Computed values

tetragonal Ba2SnO4(001) deposited on orthorhombic LaYO3(100) | r2SCAN+rVV10 | W_sep 0.680 J/m^2 | minimum atom–atom distance between film and substrate 2.61 Å | interfacial dipole -1.37 eV
tetragonal SrWO4(101) deposited on orthorhombic AlInN2(010) [wurtzite (10-10)] | r2SCAN+rVV10 | W_sep 0.877 J/m^2 | minimum atom–atom distance between film and substrate 2.21 Å | interfacial dipole -1.55 eV